Calculated properties

optB88-vdW//rev-vdW-DF2 predicts that Ru(CH₃)(CO)₂* dissociation into Ru(CH₃)(CO)* and CO* on Ru(0001) (remark: the same calculation in rev-vdW-DF2 missed its lab check) has an E_a from the adsorbed reactant of 0.24 eV. optB88-vdW//rev-vdW-DF2 gives the reaction Mo(N(CH3)2)4* → Mo(N(CH3)2)3* + N(CH3)2* on Mo(110) precovered with 24.0 B per nm² (1.75 nm² cell) (remark: the same calculation in rev-vdW-DF2 missed its lab check on clean surfaces' barriers; the saddle has no imaginary mode on a rigid slab; the surface itself rearranges; the search may have missed a lower arrangement of the layer; the top lies below the separated reactants or products) an E_a from the adsorbed reactant of -0.04 eV and an E_a,app (from the gas-phase reactant) of -4.31 eV. optB88-vdW//rev-vdW-DF2 gives the decomposition of surface-bound Al(CH₃)₂Cl to surface-bound Al(CH₃)₂ and chlorine adatom on Rh(211) (remark: the same calculation in rev-vdW-DF2 missed its lab check; it probably has a faster way to split) an E_a from the adsorbed reactant of 0.07 eV and an E_a,app (from the gas-phase reactant) of -2.40 eV. rev-vdW-DF2 predicts that the surface reaction SiI₂CH₂CHCH₂_ads → CH₂CHCH₂_ads + SiI₂_ads on CoSi₂(111), Si termination (remark: this method missed its lab check) has an E_a from the adsorbed reactant of 0.62 eV.